First-principles data

[PBEsol ΔSCF on r2SCAN+rVV10 geometries] clean monoclinic HfO2(001) slab, surface Hf atom (bonded to 6 O, and to Cl of the adsorbate; 1.1 Å below the adsorbate-free surface's top heavy atom) beside reacted TiCl4 (split into Cl3Ti (on Hf and O) and Cl (on Hf)), adsorbate coverage of 0.95 per nm² (remark: its lab check passed, but had no case like this; the surface is metastable, as it has a lower form; its calibration, in a metal, may not carry over; other products may be lower; less sure for a transition metal in a compound): BE(Hf 4f7/2) relative to E_vac of the surface prior to adsorption (single-line experimental calibration) = 21.63 eV